Calculated properties

We ran DFT (r2SCAN) on Ti diffusion within the Σ5 symmetric tilt grain boundary with (310) boundary plane and [001] tilt axis in fcc Ir (remark: this method missed its lab check; may depend on the cell's width) and found that its Q ∥ [1-30] (incl. any defect formation) is 2.56 eV, its activation energy difference relative to bulk diffusion, along the easiest direction is -1.92 eV and its difference between grain-boundary and bulk activation energies plus segregation energy (lowest-barrier direction) is -2.16 eV.
When Si-substituted 2H-WSe₂ (P63/mmc, 2.08% of Se replaced, N_Si = 6.7×10²⁰ cm⁻³) (ordered uncharged dopants in a bulk layered crystal, r2SCAN+rVV10-optimized lattice of the undoped material, spin-orbit effects ignored) is calculated with TASK on r²SCAN+rVV10 geometries (remark: not checked against measurements), the calculated Si p gap-level centroid, E − E_VBM is 0.86 eV, the calculated lowest energy of the Si-derived p level in the gap, relative to the valence band maximum is 0.81 eV, the calculated upper edge of the Si p gap level relative to the VBM is 0.99 eV, the occupancy of the Si p level in the band gap is 0.0 % and the Si share of the in-gap Si p level is 27 %.
When an excess Zn atom in non-crystalline WO₃ (defect charge +2, ensemble average over cells) is calculated with DFT (r2SCAN) (remark: not checked against measurements; a learned potential made the glass; may be too low, as a lower state was found; a lower path may be missing), the energy barrier to migrate 10 Å from the most stable site is 1.51 eV.
When interstitial B in zinc-blende ZnS (F-43m) is calculated with DFT (r2SCAN), the nearest-neighbour B–S distance, charge state +3 is 1.83 angstrom, the nearest-neighbour B–S distance, charge state +1 is 1.65 angstrom, the nearest-neighbour B–S distance, charge state 0 is 1.72 angstrom and the nearest-neighbour B–S distance, charge state -1 is 1.78 angstrom.
We ran r²SCAN with a full core hole on an O atom (neighbours Zn at 1.94 Å (which has 4 O), Zn at 1.97 Å (4 O), Zn at 2.00 Å (4 O), In at 2.19 Å (4 O); 3.15 Å from the defect) at an O vacancy (charge 0; the missing O was bonded to 1 In and 3 Zn; nearest metals Zn at 1.6 Å, In at 1.6 Å, Zn at 2.2 Å, Zn at 2.8 Å and In at 3.3 Å) in amorphous In-Zn-O with In:Zn = 1:2 (remark: such values missed their lab check; a learned potential made the glass; it may ionize in a larger cell) and found that its defect-induced shift of the same atom's O K-edge onset is 0.41 eV and its O K-edge NEXAFS centroid shift referenced to the same atom without the defect is 0.12 eV.
When Br-substituted 2H-MoS₂ (P63/mmc, 1% of S replaced, N_Br = 3.7×10²⁰ cm⁻³) (bulk layered, fixed cell of the undoped crystal (r2SCAN+rVV10), periodic neutral dopants, mirror-only m site, SOC excluded) is calculated with r²SCAN on r²SCAN+rVV10 geometries (remark: not checked against measurements; another form is close in energy, and other methods may prefer it), the calculated average majority-spin in-gap impurity band energy relative to the VBM is 0.72 eV, the calculated lower edge of the majority-spin in-gap impurity band relative to the VBM is 0.69 eV, the calculated E_top − E_VBM of the majority-spin in-gap impurity band is 0.75 eV, the filling fraction of the dopant-induced majority-spin band in the gap is 99 %, the degree of localisation on Br of the majority-spin impurity band in the gap is 10 % and the proportion of the impurity-induced majority-spin gap states on the bromine atom's nearest neighbours is 60 %.
When interstitial C paired with Mo substituting for Ru in hexagonal ruthenium metal (P6₃/mmc, No. 194) (supercell, N_sites = 96) is calculated with DFT (r2SCAN), the pair separation r(Mo–C) for the most stable structure identified is 2.06 angstrom.
When the reaction Rh(CH2CHCH2)(CO)2* → Rh(CH2CHCH)(CO)2* + H* on Si-terminated MnP-type RhSi(011) (axes b < a < c) precovered with 12.6 H per nm² (1.58 nm² cell) is calculated with r²SCAN+rVV10//rev-vdW-DF2 (remark: the same calculation in rev-vdW-DF2 missed its lab check on clean surfaces' barriers; the layer rearranges into a higher form than its reference, and a lower one may exist), the activation energy from the adsorbed reactant is 2.12 eV, the E_TS relative to the gas-phase reactant is 0.28 eV and the difference in gas-referenced transition-state energy between the covered and clean surfaces (covered − clean) is 1.97 eV.
We ran r²SCAN+rVV10 on the reaction O-InMe2* → O-In(CH2)* + CH4 (hydrogen transfer between ligands; following O-H* + InMe3 → O-InMe2* + CH4; the grafted In is bonded to one O and one OH of the surface) on bixbyite-structure In₂O₃(111) surface hydroxylated with 3.4 bridge-bonded OH per nm² (1.78 nm² surface cell) (remark: charge probably enters the slab's conduction band, so it's sensitive to the k-mesh and method) and found that its ΔZPE‡ is -0.19 eV and its zero-point vibrational energy (ZPVE) correction to the reaction energy for forming the separated products is -0.12 eV.
When a Ga atom (bonded to 4 O; 3.94 Å from the defect) at interstitial H (charge +1; as a hydroxyl; nearest metals In at 2.6 Å, In at 2.6 Å, In at 2.6 Å, Ga at 2.7 Å and In at 2.8 Å) in amorphous In-Ga-Zn oxide (In:Ga:Zn = 3:1:1) is calculated with DFT (r2SCAN) (remark: not checked against measurements; a learned potential made the glass; includes a lasting rearrangement of the glass; without the cell's charged background, about 0.2 eV higher per unit of positive charge; with the core hole its sign may differ), the initial-state ΔBE(Ga 1s) vs. the Ga mean in the defect-free film is 0.18 eV and the defect-induced initial-state shift in the Ga 1s binding energy of the same atom is -0.01 eV.
When the reaction CH3OH* → CH3O* + H* on Rh(211) precovered with 9.4 CO per nm² (1.07 nm² cell) is calculated with RPBE//rev-vdW-DF2 (remark: the layer rearranges into a higher form than its reference, and a lower one may exist; the reactant is unbound in this method, so this means little), the activation energy from the adsorbed reactant is 1.02 eV.
When the reaction CH3C(CH)O* → CH2C(CH)O* + H* on Al/Ru-terminated RuAl(110) is calculated with optB88-vdW//rev-vdW-DF2 (remark: not checked against measurements), the reaction energy E_rxn, non-interacting separate adsorbates is 0.03 eV.